Crystal; Case; Theory; Remark; Decadic logarithm of the kinetic prefactor in s⁻¹ with the zero-point vibrational term at 900 °C
SiOCN (amorphous, 11 at% H, model formula Si₄₀O₄₀N₁₈C₁₀H₁₄); reaction Si-O + HCl → Si-Cl + H-O of one molecule with one Si-O bond, at one Si–O–Si linkage of 111°, 1.62 Å breaking bond selected for a low-energy saddle point, target Si bonded to 3 O and 1 N, leaving O to 2 Si; transition-state theory on r2SCAN+rVV10; "not checked against measurements; the glass is a bond-switching model; rough, as the saddle's unstable mode wasn't resolved; the attacked bond doesn't fully break; no tunnelling or back reaction"; 12.0